Simulation summary

| Formula | Symmetry | Method | Remark | Result |
|---|---|---|---|---|
| ordered YSc$_2$Al$_{0.5}$In$_{1.5}$N$_5$ | C2 | DFT (r2SCAN) | - | ρ 5.928 g cm⁻³; average distance from each atom to its closest neighbor 2.220 Å; unit cell dimension a 5.610 Å; length of lattice vector b 16.36 Å; unit-cell edge length c 5.606 Å; angle between the a and c axes of the conventional cell 108.9 deg |
| LaCe$_2$Sn$_3$Bi$_6$ | C2/m | DFT-PBEsol | - | ρ 10.05 g cm⁻³; average distance from each atom to its closest neighbor 3.340 Å; unit cell dimension a 11.61 Å; length of lattice vector b 6.956 Å; unit-cell edge length c 8.319 Å; angle between the a and c axes of the conventional cell 92.85 deg |
| Zr$_2$SO$_3$I$_4$ | P1 | HSE06+D3 | - | ρ 4.468 g cm⁻³; average distance from each atom to its closest neighbor 2.227 Å; unit cell dimension a 6.820 Å; length of lattice vector b 6.881 Å; unit-cell edge length c 7.462 Å; average S nearest-neighbor distance 1.691 Å |
| Ti$_8$Si$_2$C$_3$N | Cm | DFT (r2SCAN) | - | ρ 4.630 g cm⁻³; average distance from each atom to its closest neighbor 2.171 Å; unit cell dimension a 10.33 Å; length of lattice vector b 3.134 Å; unit-cell edge length c 10.84 Å; angle between the a and c axes of the conventional cell 90.09 deg |
| Sc$_2$Rh$_4$ZnAgB | I4mm | DFT (r2SCAN) | - | ρ 8.720 g cm⁻³; average distance from each atom to its closest neighbor 2.242 Å; unit cell dimension a 5.879 Å; unit-cell edge length c 7.553 Å; average Zn nearest-neighbor distance 2.159 Å; average Ag nearest-neighbor distance 2.141 Å |
| ordered In$_3$Se$_{0.5}$S$_{0.5}$ | P2/m | DFT (r2SCAN) | - | ρ 6.388 g cm⁻³; average distance from each atom to its closest neighbor 2.917 Å; avg. distance from Se to its 6 NNs 2.900 Å; avg. distance from S to its 6 NNs 2.846 Å |
| Cd$_8$MgSnS$_2$Te$_4$Se$_4$ | P2/m | DFT (r2SCAN) | - | ρ 6.487 g cm⁻³; average distance from each atom to its closest neighbor 2.801 Å; unit cell dimension a 9.219 Å; length of lattice vector b 5.810 Å; unit-cell edge length c 9.238 Å; angle between the a and c axes of the conventional cell 90.79 deg |
| La$_3$MnFeSb$_3$O$_{14}$ | R$\bar{3}$m | DFT (r2SCAN) | - | ρ 6.347 g cm⁻³; average distance from each atom to its closest neighbor 2.040 Å; unit cell dimension a 7.558 Å; unit-cell edge length c 17.72 Å; avg. distance from Mn to its 2 NNs 2.177 Å; avg. distance from Fe to its 2 NNs 1.958 Å |
| ordered BeSi$_{0.75}$Ge$_{0.25}$P$_{0.5}$Sb$_{0.5}$As | P1 | DFT (r2SCAN) | - | ρ 4.168 g cm⁻³; average distance from each atom to its closest neighbor 2.263 Å; unit cell dimension a 6.603 Å; length of lattice vector b 6.634 Å; unit-cell edge length c 7.673 Å; avg. distance from Ge to its 4 NNs 2.473 Å |
| Ru$_4$Co$_4$NiRh$_3$ | Fmm2 | DFT-PBEsol | - | ρ 11.37 g cm⁻³; average distance from each atom to its closest neighbor 2.474 Å; unit cell dimension a 5.218 Å; length of lattice vector b 7.320 Å; unit-cell edge length c 15.41 Å; avg. distance from Ni to its 12 NNs 2.585 Å |
| SnGeTe4 | I-4 | DFT-PBEsol | - | ρ 5.782 g cm⁻³; average distance from each atom to its closest neighbor 2.637 Å; unit cell dimension a 5.933 Å; unit-cell edge length c 11.45 Å; avg. distance from Te to its 2 NNs 2.697 Å |
| Ta4Te5Se | Pm | DFT-PBEsol | - | ρ 10.48 g cm⁻³; average distance from each atom to its closest neighbor 2.703 Å; unit cell dimension a 6.877 Å; length of lattice vector b 3.537 Å; unit-cell edge length c 9.679 Å; angle between the a and c axes of the conventional cell 104.2 deg |
| Zr3HfTi2Pd6 | Cmmm | DFT (r2SCAN) | - | ρ 9.369 g cm⁻³; average distance from each atom to its closest neighbor 2.734 Å; unit cell dimension a 4.450 Å; length of lattice vector b 13.37 Å; unit-cell edge length c 7.070 Å; avg. distance from Ti to its 8 NNs 2.683 Å |
| In3Ga3P2As4 | C222 | DFT (r2SCAN) | - | ρ 5.146 g cm⁻³; average distance from each atom to its closest neighbor 2.477 Å; unit cell dimension a 5.798 Å; length of lattice vector b 17.40 Å; unit-cell edge length c 5.854 Å; avg. distance from As to its 4 NNs 2.540 Å |
| Y$_5$Sc$_3$C$_2$N$_2$S$_4$ | Cm | DFT (r2SCAN) | - | ρ 4.622 g cm⁻³; average distance from each atom to its closest neighbor 2.479 Å; unit cell dimension a 12.45 Å; length of lattice vector b 7.132 Å; unit-cell edge length c 7.401 Å; angle between the a and c axes of the conventional cell 123.8 deg |
| HfTiRu | Cmcm | DFT (r2SCAN) | - | ρ 10.76 g cm⁻³; average distance from each atom to its closest neighbor 2.716 Å; unit cell dimension a 4.464 Å; length of lattice vector b 10.09 Å; unit-cell edge length c 4.487 Å; avg. distance from Hf to its 14 NNs 3.000 Å |
| NaZn$_2$InS$_4$ | Cm | DFT-PBEsol | - | ρ 3.716 g cm⁻³; average distance from each atom to its closest neighbor 2.370 Å; unit cell dimension a 14.63 Å; length of lattice vector b 3.931 Å; unit-cell edge length c 6.801 Å; angle between the a and c axes of the conventional cell 114.9 deg |
| H$_6$Cd$_2$SeSBr$_6$ | P1 | rev-vdW-DF2 | - | ρ 3.656 g cm⁻³; average distance from each atom to its closest neighbor 1.954 Å; unit cell dimension a 7.680 Å; length of lattice vector b 7.823 Å; unit-cell edge length c 7.948 Å; avg. distance from S to its 3 NNs 1.410 Å |
| WRuCuNi | Pmmm | DFT (r2SCAN) | - | ρ 13.19 g cm⁻³; average distance from each atom to its closest neighbor 2.562 Å; avg. distance from Ni to its 12 NNs 2.631 Å; avg. distance from Cu to its 12 NNs 2.631 Å |
| NaAgGa2Te4 | I-4 | DFT-PBEsol | - | ρ 5.120 g cm⁻³; average distance from each atom to its closest neighbor 2.687 Å; unit cell dimension a 6.561 Å; unit-cell edge length c 11.76 Å; avg. distance from Ag to its 4 NNs 2.786 Å; avg. distance from Na to its 4 NNs 2.961 Å |
| Ca2RuIrO6 | C2/m | DFT (r2SCAN) | - | ρ 6.882 g cm⁻³; average distance from each atom to its closest neighbor 2.069 Å; unit cell dimension a 9.809 Å; length of lattice vector b 3.160 Å; unit-cell edge length c 7.308 Å; angle between the a and c axes of the conventional cell 90.06 deg |
| ordered Bi$_2$Se$_{0.5}$Te$_{2.5}$ | P2/m | r2SCAN+D3(BJ) | - | ρ 7.583 g cm⁻³; average distance from each atom to its closest neighbor 3.070 Å; unit cell dimension a 7.522 Å; length of lattice vector b 4.347 Å; unit-cell edge length c 10.69 Å; angle between the a and c axes of the conventional cell 103.4 deg |
| Ru$_3$Pd$_4$ | C2/m | DFT (r2SCAN) | - | ρ 12.11 g cm⁻³; average distance from each atom to its closest neighbor 2.629 Å; unit cell dimension a 8.658 Å; length of lattice vector b 3.802 Å; unit-cell edge length c 6.129 Å; angle between the a and c axes of the conventional cell 97.97 deg |
| MnFe$_3$PdNi$_5$ | Pmm2 | DFT-PBEsol | - | ρ 9.181 g cm⁻³; average distance from each atom to its closest neighbor 2.467 Å; unit cell dimension a 2.529 Å; length of lattice vector b 3.493 Å; unit-cell edge length c 12.74 Å; avg. distance from Fe to its 12 NNs 2.498 Å |
| Sc5As3Se3 | Pmm2 | DFT (r2SCAN) | - | ρ 3.465 g cm⁻³; average distance from each atom to its closest neighbor 2.576 Å; unit cell dimension a 4.281 Å; length of lattice vector b 12.67 Å; unit-cell edge length c 6.064 Å; avg. distance from Sc to its 4 NNs 2.615 Å |
| MgMnIn$_4$Se$_7$S | Cm | DFT-PBEsol | - | ρ 5.367 g cm⁻³; average distance from each atom to its closest neighbor 2.602 Å; unit cell dimension a 13.53 Å; length of lattice vector b 7.957 Å; unit-cell edge length c 7.873 Å; angle between the a and c axes of the conventional cell 124.9 deg |
| CrWMn$_2$Rh$_{12}$ | I4/mmm | DFT (r2SCAN) | - | ρ 11.86 g cm⁻³; average distance from each atom to its closest neighbor 2.676 Å; unit cell dimension a 7.627 Å; unit-cell edge length c 7.610 Å; avg. distance from Cr to its 12 NNs 2.683 Å; avg. distance from W to its 12 NNs 2.685 Å |
| Pd$_8$Ni$_3$Pt | P1 | DFT-PBEsol | - | ρ 12.30 g cm⁻³; average distance from each atom to its closest neighbor 2.597 Å; unit cell dimension a 5.218 Å; length of lattice vector b 5.392 Å; unit-cell edge length c 6.879 Å; avg. distance from Ni to its 11 NNs 2.627 Å |
| Nb4Mn4Ni4AlGa3 | P-43m | DFT (r2SCAN) | - | ρ 8.389 g cm⁻³; average distance from each atom to its closest neighbor 2.572 Å; unit cell dimension a 5.947 Å; avg. distance from Al to its 8 NNs 2.569 Å; avg. distance from Ga to its 8 NNs 2.577 Å |
| Y4BSeS2 | Cmmm | DFT (r2SCAN) | - | ρ 4.894 g cm⁻³; average distance from each atom to its closest neighbor 2.692 Å; unit cell dimension a 7.972 Å; length of lattice vector b 11.12 Å; unit-cell edge length c 3.898 Å; avg. distance from Se to its 6 NNs 2.965 Å |
| TiNb$_3$S$_8$ | P$\bar{3}$m1 | r2SCAN+D3(BJ) | - | ρ 4.205 g cm⁻³; average distance from each atom to its closest neighbor 2.445 Å; unit cell dimension a 6.743 Å; unit-cell edge length c 5.847 Å; avg. distance from Ti to its 6 NNs 2.429 Å; avg. distance from Nb to its 6 NNs 2.467 Å |
| BaSnO$_2$ | Pmmn | hybrid DFT (HSE06) | doubtful: two programs disagree under PBEsol | ρ 4.840 g cm⁻³; unit cell dimension a 4.005 Å |